First-principles data

1. MgZn3O4 (space group P3m1), (11-20) slab, 4.9 Å thick layer: PBE+D3 VBM depth below vacuum 5.9 eV
2. AlN, film, in (110) orientation,, ~11 Å thick, outermost Al replaced by In: GGA-PBEsol VBM depth below vacuum 4.6 eV